Calculated properties

GaAlSb2 (space group P-4m2), Sc on Ga's site, an ordered alloy
functional: r2SCAN+rVV10
Bader charge of the Sc atom (defect charge 0): 1.58 e

wurtzite GaN with Sr on 8.33% of the cation sites and Hf on 8.33% of the cation sites, stress-free, one quasi-random Ga40Sr4Hf4N48 cell
functional: r2SCAN+rVV10
remark: not checked against measurements
static permittivity perpendicular to c (at fixed strain): 10.71
static permittivity along c (at fixed strain): 12.52

amorphous oxide of In and Zn in the atomic ratio 1:3, H atom (neighbours Zn at 1.67 Å (which has 3 O), In at 2.02 Å (4 O); nearest O at 2.77 and 2.84 Å) at an O vacancy holding one H (charge +1; as H on metal; the missing O was bonded to 1 In and 3 Zn; nearest metals Zn at 1.8 Å, In at 2.1 Å, Zn at 2.5 Å, Zn at 2.6 Å and Zn at 2.9 Å)
functional: LAK on r2SCAN geometries
remark: such values missed their lab check, which had only other elements; a learned potential made the glass
quadrupole coupling C_Q of ²H: 0.057 MHz
field-gradient asymmetry η: 0.25

Ge (space group Fd-3m), Al on Ge's site at the perfect screw dislocation, Burgers vector 1/2⟨110⟩, line along ⟨110⟩, core structure: glide set, reconstructed with a double period, one defect per 16.1 Å of line
functional: HSE06 on r2SCAN geometries
remark: the same calculation in r2SCAN missed its lab check in Si; an electronic state is unsure
binding energy to the dislocation (positive if they attract, Fermi level 0.17 eV above the valence band): 0.22 eV
binding energy to the dislocation (positive if they attract, Fermi level 0.42 eV above the valence band): 0.22 eV

reaction Pt(CH2CHCH2)2* → Pt(CH2CHCH2)* + CH2CHCH2* on Si-terminated PtSi(011) (axes b < a < c) precovered with 5.7 Cl per nm², surface cell area 1.58 nm²
functional: RPBE//rev-vdW-DF2
remark: the saddle is mainly another motion than the bond's breaking
energy of the transition state relative to the gas-phase reactant: 2.34 eV
energy of the transition state less that on the clean surface, both relative to the gas: 4.35 eV

the gas-phase abstraction B(CH3)3 + CF3 → B(CH2)(CH3)2 + CHF3
functional: CCSD(T)//ωB97X-D3(BJ)
remark: the same calculation in ωB97M-V missed its lab check on activation energies
activation enthalpy at 298 K (from separated reactants, doublet path): 28.3 kJ/mol

bare siloxane-terminated α-quartz SiO$_{2}$(0001), reaction SiH(NMe2)3 → SiH(NMe2)2* + NMe2* (dissociative adsorption), 1.44 nm² supercell
functional: rev-vdW-DF2//r2SCAN+rVV10
remark: r2SCAN+rVV10 missed its lab check on barriers; may be largely strain
activation barrier (from the adsorbed state): 3.38 eV
transition-state energy (relative to the separated reactants): 2.91 eV
overall barrier (largest rise from any state to a later one): 3.38 eV

F-modified α-Al$_{2}$O$_{3}$(0001) (O → 2 F, 7.3 nm⁻², from the bare surface), recoil ejection of AlF from the surface, outward normal recoil of the entire AlF group, E = 8.51 eV (1 Al-O + 2 Al-F bonds to the substrate, Al depth 0.88 Å from the topmost atom), 1.37 nm² lateral cell, 0 K, 1 trajectory
functional: r2SCAN molecular dynamics
angle of its flight from the normal (as the AlF3 comes clear): 56 degrees
kinetic energy of its lateral motion (as the AlF3 comes clear): 0.63 eV
kinetic energy of its rotation and vibration (as the AlF3 comes clear): 0.93 eV
kinetic energy of the slab (as the AlF3 comes clear): 0.49 eV
largest displacement in the slab (as the AlF3 comes clear): 0.32 Å